DFT results

According to DFT-PBEsol, a $\mathrm{Mn_{Sc}}$ center in radium scandium copper oxide (Ra$_2$ScCuO$_4$) (P4/mmm, #123) (1-in-4 replacement) has an energy of substitution of 4.76 eV.

According to r²SCAN+D3(BJ), P substituting for S (site 4 of 4) in Hf2SnS4Se2 (P3m1) (1 in 16) has an energy of substitution of 2.88 eV.